## MgCuO₃ (R3̄, rhombohedral), neutral O vacancy, 40-atom cell
DFT (r2SCAN) results
calculated gap between filled and empty levels: 0.000 eV

## AlIn₂Ga₂P₅ (I4̄m2, tetragonal)
r²SCAN+rVV10 results
bulk modulus: 82 GPa

## CsSbO3 (Pm-3m), W substituting for Sb, 1 in 8
DFT (r2SCAN) results
remark: doubtful: two programs disagree under PBEsol
change in volume per atom: 1.239 %

## Al3PAs2 (I-4m2), neutral P-on-Al antisite (next to 4 As), 30-atom cell
mBJ results
calculated widest gap near the Fermi level: 1.441 eV
calculated gap between filled and empty levels: 0.528 eV

## FeCoNi₂ (P4mm, tetragonal)
MEAM (force field) results
lowest optical phonon at the zone centre (negative if imaginary): 116.5 cm⁻¹

## ScTaC₂ (R3̄m, rhombohedral), (112̄0) face, 9.5 Å film
DFT (PBEsol) results
surface energy: 3.4 J/m2

## VSiC₂ (P3m1, trigonal), substitutional P on the C site (next to 1 Si and 3 V), 5.56% P
DFT (PBE) results
density of states within about 0.4 eV of the Fermi level: 0.502 states/eV per atom
net spin moment of the cell: 0.002 μB
largest spin moment on one atom: 0.000 μB

## Co₃Si₂ (P6̄m2, hexagonal), (112̄0) face, 5.6 Å film
DFT (PBEsol) results
density of states within about 0.2 eV of the Fermi level: 1.112 states/eV per atom
spin polarisation near the Fermi level: -31.94 %